| Formula | Symmetry | Method | States at the Fermi level [per eV per atom] |
|---|---|---|---|
| La2Ag3AuAl4 | P-4m2 | r2SCAN meta-GGA | 0.60 |
| ordered Hf0.5Zr0.5Ir | No. 63 | r2SCAN meta-GGA | 0.31 |
| ThMgHg intermetallic | No. 189 | r2SCAN meta-GGA | 0.21 |
| Ta6Mo5Si (tantalum molybdenum silicide) | No. 71 | r2SCAN meta-GGA | 0.51 |
| B33 AlZr | - | r2SCAN meta-GGA | 0.58 |
| YMg5Ni2 | Immm | r2SCAN meta-GGA | 0.54 |
| La8ZnIn3 intermetallic | No. 36 | r2SCAN meta-GGA | 1.11 |
| AuCr4S8 | F-43m | r2SCAN meta-GGA | 0.45 |